First-principles data

DD-PBE0 on HSE06 geometries predicts that a nickel-on-gallium substitution in wurtzite gallium nitride (charge 0, spin 3/2, about C3v symmetry, nucleus: Ga with 4 N at 1.95 Å, 5.18 Å from the atom with the most spin) has a quadrupole coupling eQVzz/h of ⁶⁹Ga of 1.75 MHz and a net spin on the atom (in its Voronoi cell) of -0.001 electrons.
HSE06 hybrid DFT predicts that an aluminum-on-zinc substitution neighboring a nitrogen-on-oxygen substitution in monoclinic IGZO (InGaZnO4) in P2/m (Ga and Zn ordered in rows, charge +1, spin 1/2, on the O site with 2 Ga and 2 Zn at a mean 2.03 Å, about Cs symmetry, nucleus: Ga with 4 O at 1.87 to 2.17 Å and 1 N at 1.96 Å, 1.96 Å from the atom with the most spin, mean of 2 alike) has a quadrupole coupling eQVzz/h of ⁶⁹Ga of 12.8 MHz, a field-gradient asymmetry η of 0.78, a net spin on the atom (in its Voronoi cell) of -0.008 electrons, a net s spin on the atom (in its PAW sphere) of -0.006 electrons, a net p spin on the atom (in its PAW sphere) of -0.009 electrons and a net d spin on the atom (in its PAW sphere) of 0.003 electrons.
r2SCAN on HSE06 geometries gives a vacancy of Ga in beta-Ga2O3 in C2/m (charge -1, spin 1, on the Ga site with 4 O at a mean 1.84 Å, about C2h symmetry, nucleus: Ga with 4 O at 1.82 to 1.88 Å, 3.24 Å from the atom with the most spin, mean of 4 alike) a quadrupole coupling eQVzz/h of ⁶⁹Ga of 15.2 MHz and a net spin on the atom (in its Voronoi cell) of -0.001 electrons.